PBEsol on HSE06 geometries run on diamond cubic Si (Fd-3m), point defect Re(i), charge -1, spin 1, about Td symmetry, nucleus: Si with 4 Si at 2.31 to 2.35 Å, 4.76 Å from the atom with the most spin, mean of 4 alike (remark: sensitive to the k-mesh; the isotropic part lacks core polarization) finished: ²⁹Si isotropic hf coupling (Axx + Ayy + Azz)/3 = 3.87 MHz, silicon-29 dipolar hyperfine coupling constant (A∥ − A_iso)/2 = 0.14 MHz